According to r²SCAN, Ba3Pt2Sn4 in C2/m has an interband contribution to ε_2 at 3 eV of 10 and an interband contribution to ε_2 at 5 eV of 6.2.

At the r²SCAN level, PbPdCa in P-62m shows a reflectance dip wavelength of 400 nm and a R at the reflectance dip of 39 %.